formula & system & functional & remark & result \\
\hline
pristine monoclinic HfO$_2$($\bar{1}$11) & C atom (bonded to H, 2 C and Zr; one of 5 alike) of intact adsorbed ZrCp(NMe2)3, coverage 0.76 per nm² & r²SCAN on r²SCAN+rVV10 geometries & - & Q$_{Bader}$ of C (ground state) -0.19 e; final-state Bader charge of C, including the core-hole charge -1.28 e; gain in QTAIM electron population of the adsorbate due to the core hole (exaggerates the charge transfer) 0.17; peak-to-peak variation of the initial-state carbon 1s shift among like atoms 0.10 eV \\
β-Si3N4(0001) with 6.0 OH and 6.0 NH per nm² & C atom (in C16H40N4Ta, which has no bond to the surface; bonded to 3 H and C; one of 9 alike) of reacted Ta(NtBu)(NEt2)3 (turned into C16H40N4Ta (with H from the slab, with no bond to the surface)), coverage 0.67 per nm² & r²SCAN on r²SCAN+rVV10 geometries & the surface is metastable, as it has a lower form; other products may be lower & Q$_{Bader}$ of C (ground state) 0.04 e; final-state Bader charge of C, including the core-hole charge -1.08 e; gain in QTAIM electron population of the adsorbate due to the core hole (exaggerates the charge transfer) 0.05; peak-to-peak variation of the initial-state carbon 1s shift among like atoms 0.29 eV \\
Mo(110) surface with a 1/2 ML (2×1) oxygen overlayer in threefold sites & C atom (in C4H9O; bonded to 3 H and C; one of 3 alike) of reacted Hf(OtBu)4 (split into C12H27HfO3 (on O) and C4H9O (on Mo)), coverage 0.55 per nm² & r²SCAN on r²SCAN+rVV10 geometries & other products may be lower & Q$_{Bader}$ of C (ground state) -0.03 e; final-state Bader charge of C, including the core-hole charge -1.16 e; gain in QTAIM electron population of the adsorbate due to the core hole (exaggerates the charge transfer) 0.36; peak-to-peak variation of the initial-state carbon 1s shift among like atoms 0.21 eV \\
hydroxylated α-Al$_2$O$_3$(0001) surface with 5.1 terminal and 5.1 bridging OH groups per nm² & C atom (in C6H8N, which has no bond to the surface; bonded to H and 2 C; one of 5 alike) of reacted aniline (turned into C6H8N (with H from the slab, with no bond to the surface)), coverage 0.73 per nm² & r²SCAN on r²SCAN+rVV10 geometries & other products may be lower & Q$_{Bader}$ of C (ground state) 0.01 e; final-state Bader charge of C, including the core-hole charge -1.23 e; gain in QTAIM electron population of the adsorbate due to the core hole (exaggerates the charge transfer) 0.06; peak-to-peak variation of the initial-state carbon 1s shift among like atoms 0.11 eV \\
bare Cu(111) & C atom (bonded to 2 H, N and C; one of 2 alike) of intact adsorbed HNEt2, coverage 1.14 per nm² & r²SCAN on r²SCAN+rVV10 geometries & - & Q$_{Bader}$ of C (ground state) 0.32 e \\
α-cristobalite SiO$_2$(101) surface with 4.9 Cl atoms per nm² & C atom (in C2H6Ga; bonded to 3 H and Ga; one of 2 alike) of reacted GaMe3 (split into C2H6ClGa (with Cl from the slab, with no bond to the surface) and CH3 (on Si)), coverage 0.61 per nm² & r²SCAN on r²SCAN+rVV10 geometries & other products may be lower & Q$_{Bader}$ of C (ground state) -0.42 e; final-state Bader charge of C, including the core-hole charge -1.24 e; gain in QTAIM electron population of the adsorbate due to the core hole (exaggerates the charge transfer) 0.15 \\
bare TiN(100) & C atom (in C6H18N3Zr; bonded to 3 H and N; one of 6 alike) of the adsorbed product of the step Zr(NMe2)4 → Zr(NMe2)3* + NMe2*, coverage 0.86 per nm² & r²SCAN on r²SCAN+rVV10 geometries & the program warned about the relaxation's electronic state; the product may have lower forms; the hole is probably overscreened in this small cell & final-state Bader charge of C, including the core-hole charge -0.81 e; gain in QTAIM electron population of the adsorbate due to the core hole (exaggerates the charge transfer) 0.67 \\
4H-silicon carbide & B–B defect pair (B$_\text{C}$–B$_\text{Si}$), 4H polytype, charge 0, on the C site with 4 Si at 1.89 Å and the Si site with 4 C at 1.89 to 1.90 Å & r2SCAN & - & 3-atom average of the C net atomic charge (Bader) at 4.0 Å from the defect center -2.69 e \\
clean Ge(100)-p(2×2) with buckled dimers & C atom (in CH2; bonded to 2 H, and to 2 Ge of the surface) of reacted CH2 (inserted into a surface Ge-Ge bond), coverage 0.78 per nm² & r²SCAN on r²SCAN+rVV10 geometries & other products may be lower & Q$_{Bader}$ of C (ground state) -0.77 e; final-state Bader charge of C, including the core-hole charge -1.30 e; gain in QTAIM electron population of the adsorbate due to the core hole (exaggerates the charge transfer) 0.78 \\
bare AlN (10$\bar{1}$0) substrate & C atom (in C2H6N; bonded to 3 H and N; C-N 1.42 Å) of reacted HfCp(NMe2)3 (split into C9H17HfN2 (on Al and N) and C2H6N (on Al)), coverage 0.59 per nm² & r²SCAN on r²SCAN+rVV10 geometries & other products may be lower & Q$_{Bader}$ of C (ground state) 0.37 e; final-state Bader charge of C, including the core-hole charge -0.77 e; gain in QTAIM electron population of the adsorbate due to the core hole (exaggerates the charge transfer) 0.20 \\